First-principles data

r2SCAN+U gives HfNiF6 in R-3 (remark: without scattering by spins) a lattice thermal conductivity along a at 300 K by the Boltzmann equation in r2SCAN+U of 3.95 W/(m K), a lattice thermal conductivity along b at 300 K by the Boltzmann equation in r2SCAN+U of 3.95 W/(m K), a lattice thermal conductivity along c at 300 K by the Boltzmann equation in r2SCAN+U of 5.69 W/(m K), a lattice thermal conductivity in its best direction at 300 K by the Boltzmann equation in r2SCAN+U of 5.69 W/(m K) and a mean lattice thermal conductivity with one isotope of each element at 300 K by the Boltzmann equation in r2SCAN+U of 4.54 W/(m K).
r2SCAN+U predicts that RaCuAsO4F in P212121 (remark: without scattering by spins) has a lattice thermal conductivity along a at 300 K by the Boltzmann equation in r2SCAN+U of 1.16 W/(m K), a lattice thermal conductivity along b at 300 K by the Boltzmann equation in r2SCAN+U of 1.61 W/(m K), a lattice thermal conductivity along c at 300 K by the Boltzmann equation in r2SCAN+U of 1.64 W/(m K), a lattice thermal conductivity in its best direction at 300 K by the Boltzmann equation in r2SCAN+U of 1.64 W/(m K) and a mean lattice thermal conductivity with one isotope of each element at 300 K by the Boltzmann equation in r2SCAN+U of 1.48 W/(m K).